We ran PBEsol on r2SCAN+rVV10 geometries on an unsupported 7-cation-layer (011) slab cleaved from ferroelectric o-Hf$_{0.5}$Zr$_{0.5}$O$_2$ (Pca21) (polarization along the c axis, alternating Hf/Zr layers, bare surfaces) (remark: not checked against measurements; it may have no barrier to the lower form; only metastable) and found that its vacuum level at the polarization's positive face minus that at its negative face is -1.66 eV.
When an unsupported 2-cation-layer (111) slab cleaved from ferroelectric o-ZrO$_2$ (Pca21) (polar axis: c, adsorbed H$_2$O: 4 per face, cell area: 46 Å²) is calculated with PBEsol on r2SCAN+rVV10 geometries (remark: not checked against measurements; some molecules are loosely bound and turn easily; sensitive to the arrangement of H), the vacuum level at the polarization's positive face minus that at its negative face is -0.22 eV.
We ran r2SCAN+rVV10 on a free-standing (011) film of 8 cation layers cut from polar orthorhombic (Pca21) HfO2 (polar axis c, at +1.5% biaxial strain, with 1 × (OH⁻ added on the positive face and H⁺ added on the negative face) per 38 Å² cell) (remark: not checked against measurements; sensitive to the arrangement of H) and found that its vacuum level at the polarization's positive face minus that at its negative face is 1.56 eV and its change in ionisation energy from the bare film (from the bulk band edge, mean of both faces) is 0.48 eV.